Calculated properties

orthorhombic Pt3B (P222_1, no. 17), (010) slab, sites: 1
functional: RPA, on RPBE's structures
E_ads(H) from the RPA: -0.47 eV

tetragonal Ca2PdAu (P4/mmm, no. 123), (110) slab, sites: 2
functional: RPA, on RPBE's structures
remark: relaxed again to a volume 8% larger than its try's
E_ads(H) from the RPA: -0.31 eV
CO adsorption energy E_ads calculated within the random-phase approximation (RPA): -0.33 eV
RPA adsorption energy of H relative to that of CO: 0.02 eV

hexagonal Pt2Te (P6_3/mmc, no. 194), (0001) slab
functional: RPA, on RPBE's structures
E_ads(H) from the RPA: -0.41 eV

tetragonal Na2MgPd2 (I4/mmm, no. 139), (001) slab, sites: 2
functional: RPA, on RPBE's structures
E_ads(H) from the RPA: -0.09 eV
CO adsorption energy E_ads calculated within the random-phase approximation (RPA): 0.03 eV
RPA adsorption energy of H relative to that of CO: -0.13 eV

Mo5ReAsTe7 (P1), (010) surface, sites: 1
functional: RPA, on RPBE's structures
E_ads(H) from the RPA: -0.32 eV
E_ads(Cl) from the RPA: -0.89 eV
adsorption energy difference (H minus Cl) in the random phase approximation: 0.57 eV

Cu3AsTe4 (I-42m), (110) surface, sites: 1
functional: RPA, on RPBE's structures
E_ads(H) from the RPA: -0.02 eV

chalcopyrite ZnSiAs2 (I-42d, no. 122), (110) slab, sites: 1
functional: the study of adsorption in the RPA (on RPBE's orbitals and r2SCAN's structures)
E_ads(H) from the RPA: 0.02 eV

orthorhombic CaPdIn2 (Cmcm, no. 63), (111) slab, sites: 1
functional: RPA, on RPBE's structures
E_ads(H) from the RPA: 0.02 eV

trigonal NiIrGa3 (P3m1, no. 156), (10-10) slab, sites: 1
functional: RPA, on RPBE's structures
E_ads(H) from the RPA: -0.32 eV

Ca2MgPd2 (Immm), (112) surface, sites: 2
functional: RPA, on RPBE's structures
E_ads(H) from the RPA: -0.39 eV
CO adsorption energy E_ads calculated within the random-phase approximation (RPA): -0.43 eV
RPA adsorption energy of H relative to that of CO: 0.04 eV

tetragonal HfZr2Pd2 (P4/nmm, no. 129), (001) slab, sites: 1
functional: RPA, on RPBE's structures
E_ads(H) from the RPA: -0.11 eV

orthorhombic PdAg3 (Pmm2, no. 25), (001) slab, sites: 1
functional: RPA, on RPBE's structures
E_ads(H) from the RPA: -0.44 eV